crystal & symmetry & system & method & remark & result \\
\hline
MnP (manganese monophosphide) & Pnma & (100) facet, d_slab = 10.3 Å & DFT-PBEsol & - & electron work function 4.9 eV \\
YAlSi & Cmcm & (110) facet, d_slab = 7.4 Å & DFT-PBEsol & - & surface energy 1.6 J/m^2 \\
BaTaO3 & Pm-3m & - & DFT-PBE & - & electronic density of states near the Fermi level (within about 0.4 eV) 0.246 states/eV per atom \\
CaBe2As2 & P-3m1 & neutral Ca interstitial (Ca_{i}), relative to the pure elements, supercell of 45 atoms & DFT-PBE & doubtful & energy of formation 2.0 eV \\